Compound & Space group & System & Method & Remark & Result \\
\hline
the gas-phase dissociative electron attachment e⁻ + Ge(OH) → Ge⁻ + OH & - & - & CCSD(T)//ωB97X-D3(BJ) & not checked against measurements & thermochemical threshold energy at 0 K 2.93 eV \\
amorphous In-Ga-Zn oxide (In:Ga:Zn = 3:1:2) & - & O atom (bonded to 4 In at 2.10 to 2.30 Å), defect-free, quenched sample 2 & LAK on r²SCAN geometries & such values missed their lab check; a learned potential made the glass & quadrupole coupling C_Q of ¹⁷O 1.57 MHz \\
a-InGaZnO₄ (low density, 4.75 g/cc) & - & Ga atom (bonded to 4 O; 3.09 Å from the defect) at interstitial H (charge -1; as H on metal; nearest metals Ga at 1.7 Å, Zn at 1.8 Å, Ga at 3.1 Å, In at 3.4 Å and In at 3.5 Å) & LAK on r²SCAN geometries & such values missed their lab check; a learned potential made the glass; usually not the lowest form at this charge & quadrupole coupling C_Q of ⁷¹Ga 21.2 MHz \\
substrate-free Hf₀.₅Zr₀.₅O₂ film 8 cation layers thick, cut parallel to the (101) plane of the tetragonal P42/nmc crystal & - & indexing cell 3.6 × 3.6 × 5.2 Å, alternate-plane Hf/Zr order, substitution per face: 4 × (2 F for one O) per 45 Å² & r²SCAN+rVV10 & not checked against measurements; the film left that phase as it relaxed, and what it became depends on the search & excess stress per face along the cell's 7.16 Å edge (positive if tensile) -1.57 N/m; excess stress per face perpendicular to the cell's 7.16 Å edge (positive if tensile) -2.70 N/m; magnitude of the shear excess stress per face along the cell's 7.16 Å edge 0.02 N/m \\
orthorhombic HfSi₂ & Cmcm & stoichiometric composition & r²SCAN + transition-state theory with r²SCAN vibrations & this method missed its lab check on diffusion in compounds; a lower path may exist & Arrhenius activation energy at 300 °C of the net-transport (not tracer) diffusivity of whole formula units (along a) 4.04 eV; log10 of the net-transport (not tracer) diffusivity of whole formula units in cm²/s at 100 °C (along a) -54.9; log10 of the net-transport (not tracer) diffusivity of whole formula units in cm²/s at 300 °C (along a) -35.9; log10 of the net-transport (not tracer) diffusivity of whole formula units in cm²/s at 400 °C (along a) -30.6; prefactor of the net-transport (not tracer) diffusivity of whole formula units (along a) 0.4 cm²/s; activation volume of the net-transport (not tracer) diffusivity of whole formula units (along a) 1.52 atomic volumes \\
gaseous TaF5(PH3) & - & name: pentafluoro(phosphine)tantalum & ωB97X-D3(BJ) & - & largest F-Ta-P angle 179 degrees \\
unsupported 5-cation-layer (111) slab cleaved from ferroelectric o-ZrO₂ (Pca21) & - & [001] polar axis, added O coverage of 1 per 46 Å² on each face, bound as peroxide & LDA on r²SCAN+rVV10 geometries & not checked against measurements & energy of the crystal that it was cut from relative to the bulk monoclinic (P21/c) phase 40.1 meV per cation \\
gas-phase reaction Si(OEt)4 → SiH(OEt)3 + MeCHO & - & - & CCSD(T)//PBE0-D3(BJ) & not checked against measurements & activation enthalpy at 298 K (one step) 310.6 kJ/mol \\